DFT results

association complex formed by MoOCl<sub>3</sub> and AlH(CH<sub>3</sub>)<sub>2</sub> in the gas phase before they exchange ligands to yield MoH(O)Cl<sub>2</sub> and Al(CH<sub>3</sub>)<sub>2</sub>Cl, doublet by ωB97X-D3(BJ) -> Al-Cl bond distance (bond that forms during the reaction) 3.91 Å, Mayer bond order of the new Al–Cl bond made by the reaction 0.00
gaseous AlCl(OH2)⁺, doublet, cation of: aquachloroaluminium by ωB97X-D3(BJ) -> d(Al–Cl) 2.049 Å, d(Al–O) 1.900 Å, angle between the Al–Cl and Al–O bonds 103 degrees
gas-phase ligand-exchange intermediate (reactants RhCl(CO)<sub>2</sub> + AlI<sub>3</sub>, products RhI(CO)<sub>2</sub> + AlClI<sub>2</sub>), singlet, with both the old and the new bonds by ωB97X-D3(BJ) -> Al-Cl bond distance (bond that forms during the reaction) 2.21 Å, Mayer bond order of the new Al–Cl bond made by the reaction 0.78
gaseous AlCl2(NMe2), name: dichloro(dimethylamido)aluminium by ωB97X-D3(BJ) -> Al–Cl distance (center to ligand) 2.083 Å, d(Al–N) 1.750 Å, Cl–Al–Cl angle 119 degrees, angle between the Al–Cl and Al–N bonds 120 degrees
gaseous AlCl(SH)⁺, singlet, cation of: chloro(sulfanyl)aluminium by ωB97X-D3(BJ) -> d(Al–Cl) 2.001 Å, d(Al–S) 2.096 Å, angle between the Al–Cl and Al–S bonds 179 degrees
transition state for the gas-phase ligand-exchange reaction SiCl(CH<sub>3</sub>)<sub>3</sub> + Al(CH<sub>3</sub>)<sub>3</sub> → Si(CH<sub>3</sub>)<sub>4</sub> + Al(CH<sub>3</sub>)<sub>2</sub>Cl, singlet path by ωB97X-D3(BJ) -> r(Al–Cl) for the bond being formed 2.27 Å, Mayer bond order of the incipient Al···Cl bond 0.63
the transition state of the gas-phase abstraction Al(CH3)2Cl + CH3 → Al(CH3)2 + CH3Cl, doublet path by ωB97X-D3(BJ) -> r(Al–Cl) for the bond being broken 2.27 Å, Mayer bond order (MBO) of the Al–Cl bond being broken 0.81, r(C–Cl) for the bond being formed 1.96 Å, Mayer bond order of the incipient C···Cl bond 0.64
product adduct in the gas-phase ligand-exchange reaction of MoO<sub>2</sub>Cl<sub>2</sub> with Al(C<sub>2</sub>H<sub>5</sub>)<sub>3</sub> to give MoO<sub>2</sub>(C<sub>2</sub>H<sub>5</sub>)Cl and Al(C<sub>2</sub>H<sub>5</sub>)<sub>2</sub>Cl, singlet by ωB97X-D3(BJ) -> Al-Cl bond distance (bond that forms during the reaction) 2.27 Å, Mayer bond order of the new Al–Cl bond made by the reaction 0.62
the transition state of the gas-phase ligand exchange RhCl(CO)2 + AlH(CH3)2 → RhH(CO)2 + Al(CH3)2Cl, singlet path, step 2 of 2 by ωB97X-D3(BJ) -> Al-Cl bond distance (bond that forms during the reaction) 2.18 Å, Mayer bond order of the new Al–Cl bond made by the reaction 0.87
gaseous AlCl2⁻, singlet, anion of: aluminium dichloride by ωB97X-D3(BJ) -> Al–Cl distance (center to ligand) 2.270 Å, Cl–Al–Cl angle 98 degrees
the gas-phase protolysis Al(CH3)2Cl + (CH3)2NNH2 → Al(CH3N(CH3)NH)(CH3)2 + HCl by ωB97X-D3(BJ) -> d(Al-Cl) for the reacting bond of reactant 1 2.11 Å, Mayer bond order of the first reactant's reacting aluminum–chlorine bond 1.14, atomic charge of Al in the first reactant from Hirshfeld population analysis 0.58 e, second reactant's reacting H–N bond length 1.01 Å, BO_Mayer(H–N) of the reacting bond in reactant 2 0.99
gaseous AlCl2(NSi2H6)⁻, doublet, anion of: dichloro(disilylamido)aluminium by ωB97X-D3(BJ) -> Al–Cl distance (center to ligand) 2.200 Å, d(Al–N) 1.858 Å, Cl–Al–Cl angle 109 degrees, minimum Cl-Al-N angle 104 degrees, maximum Cl-Al-N angle 107 degrees
gaseous AlCl2(dmp)⁺, doublet, cation of: dichloro(3-dimethylaminopropyl)aluminium by ωB97X-D3(BJ) -> Al–Cl distance (center to ligand) 2.064 Å, Al–C distance (center to ligand) 2.298 Å, d(Al–N) 1.955 Å, minimum C-Al-Cl angle 103 degrees, maximum C-Al-Cl angle 105 degrees, angle between the Al–C and Al–N bonds 88 degrees
the product complex of the gas-phase ligand exchange RhCl(CO)2 + AlH3 → RhH(CO)2 + AlH2Cl, singlet by ωB97X-D3(BJ) -> Al-Cl bond distance (bond that forms during the reaction) 2.10 Å, Mayer bond order of the new Al–Cl bond made by the reaction 1.15
the gas-phase insertion AlCl3 + SiH2 → Al(SiH2Cl)Cl2 by ωB97X-D3(BJ) -> internuclear distance R(Al-Cl) of the ruptured bond in the reaction product 3.65 Å, Mayer bond order (MBO) of the cleaved Al–Cl bond in the product 0.04, Al-Si distance in the product (new bond) 2.42 Å, Mayer's bond order for the new aluminum-silicon bond in the reaction product 0.92, Si-Cl distance in the product (new bond) 2.06 Å, Mayer's bond order for the new silicon-chlorine bond in the reaction product 1.12
association complex formed by CuCl and AlH(CH<sub>3</sub>)<sub>2</sub> in the gas phase before they exchange ligands to yield CuH and Al(CH<sub>3</sub>)<sub>2</sub>Cl, singlet by ωB97X-D3(BJ) -> Al-Cl bond distance (bond that forms during the reaction) 2.36 Å, Mayer bond order of the new Al–Cl bond made by the reaction 0.57
gaseous AlCl(NH2)⁻, singlet, anion of: amidochloroaluminium by ωB97X-D3(BJ) -> d(Al–Cl) 2.313 Å, d(Al–N) 1.840 Å, angle between the Al–Cl and Al–N bonds 95 degrees